Simulation summary

When CaAl2Si2O8 (P-1) is calculated with r2SCAN, the mean Bader charge (Ca) is 1.67 e, the mean Bader charge (Al) is 2.58 e, the mean Bader charge (Si) is 3.34 e and the mean Bader charge (O) is -1.69 e.

We ran r²SCAN+rVV10 on C8H10I2 (C2/c) and found that its electron effective mass is 2.10 electron masses.

When Ta5Mo4Au (P4/mmm) is calculated with r2SCAN, the states at the Fermi level is 0.83 per eV per atom.

When K2S (P63/mmc) is calculated with r²SCAN+rVV10 shifted to the HSE06 gap, the refractive index at long wavelengths is 1.88, the electronic permittivity is 3.53, the refractive index at 589 nm is 1.95, the birefringence at long wavelengths is 0.030, the birefringence at 589 nm is 0.032 and the Abbe number is 17.

When C<sub>6</sub>H<sub>20</sub>CuN<sub>4</sub>O<sub>6</sub> (P-1, no. 2) is calculated with r²SCAN+rVV10, the formation energy is -0.5 eV per atom.

We ran r2SCAN on TiCoBeGa (F-43m) and found that its formation energy is -0.4 eV per atom.

We ran r2SCAN on Ba<sub>5</sub>MnN<sub>5</sub> (C2/m, no. 12) and found that its volume is 25 Å³ per atom.

We ran r2SCAN on AgMg2WO6 (P21/c) and found that its hole mass (along b) is 2.8 m_e, its hole mass (at 15° from a) is 17 m_e and its hole mass (at 15° from the normal to the ab plane) is 26 m_e.

We ran r2SCAN on Rb<sub>2</sub>Tl<sub>2</sub>PdO<sub>6</sub> (C2/m, no. 12) and found that its calculated least direct gap is 2.02 eV and its calculated band gap with spin-orbit coupling is 1.89 eV.

We ran HSE06 on Ag<sub>4</sub>Cu<sub>6</sub>F<sub>19</sub> (I23, no. 197) and found that its calculated band gap is 0.8 eV.

When Lu2Rh3Cd (P-3m1) is calculated with r2SCAN, the volume is 18 Å³ per atom.

We ran r2SCAN on BaCo<sub>4</sub>Ge<sub>6</sub> (I-42m, no. 121) and found that its formation energy is -0.1 eV per atom.

When BaAu<sub>3</sub>GaAl (Cmcm, no. 63) is calculated with r2SCAN, the interband ε2 (0.5 eV) is 79, the interband ε2 (0.75 eV) is 39, the interband ε2 (1 eV) is 21, the interband ε2 (1.25 eV) is 17, the interband ε2 (1.5 eV) is 22 and the interband ε2 (2 eV) is 16.

We ran r2SCAN on Ag<sub>6</sub>ZnSn (Amm2, no. 38) and found that its nearest neighbours (Ag–Zn) is 2.77 Å, its nearest neighbours (Ag–Ag) is 2.85 Å and its nearest neighbours (Ag–Sn) is 2.86 Å.

We ran r2SCAN on CaPdAl<sub>6</sub> (P4/mmm, no. 123) and found that its formation energy is -0.4 eV per atom.

When Y<sub>5</sub>ScAs<sub>6</sub> (C2/m, no. 12) is calculated with r2SCAN, the reflectance (450 nm) is 37 %, the reflectance (550 nm) is 37 %, the reflectance (633 nm) is 38 % and the reflectance (650 nm) is 38 %.